DFT results

Boltzmann equation in r2SCAN+U run on MnZn3O4 in I-42m, temperature: 300 (remark: without scattering by spins) finished: κl,avg at T = 300 K from r²SCAN+U = 33.3 W/(m·K), smallest principal value of the lattice thermal conductivity tensor at 300 K from the Boltzmann transport equation with r²SCAN+U = 32.23 W/(m·K), ratio of κph along the most conductive direction to that along the least conductive (300 K, Boltzmann equation, r²SCAN+U) = 1.05
Boltzmann equation in r2SCAN+U run on AlMo(BO3)2 in R-3, temperature: 300 (remark: without scattering by spins) finished: κl,avg at T = 300 K from r²SCAN+U = 32.7 W/(m·K), smallest principal value of the lattice thermal conductivity tensor at 300 K from the Boltzmann transport equation with r²SCAN+U = 27.10 W/(m·K), ratio of κph along the most conductive direction to that along the least conductive (300 K, Boltzmann equation, r²SCAN+U) = 1.31
Boltzmann equation in r2SCAN+U run on Na4Cu2O3 in Cmcm, temperature: 300 finished: κl,avg at T = 300 K from r²SCAN+U = 3.83 W/(m·K), smallest principal value of the lattice thermal conductivity tensor at 300 K from the Boltzmann transport equation with r²SCAN+U = 3.63 W/(m·K), ratio of κph along the most conductive direction to that along the least conductive (300 K, Boltzmann equation, r²SCAN+U) = 1.15, mean relative phonon linewidth at 300 K (BTE, r2SCAN+U) = 3.15 %, κC/(κP + κC) at T = 300 K (r2SCAN+U phonon BTE) = 10.45 %
Boltzmann equation in r2SCAN+U run on ilmenite-type MnNiO3, temperature: 300 (remark: without scattering by spins) finished: κl,avg at T = 300 K from r²SCAN+U = 24.9 W/(m·K), smallest principal value of the lattice thermal conductivity tensor at 300 K from the Boltzmann transport equation with r²SCAN+U = 23.06 W/(m·K), ratio of κph along the most conductive direction to that along the least conductive (300 K, Boltzmann equation, r²SCAN+U) = 1.12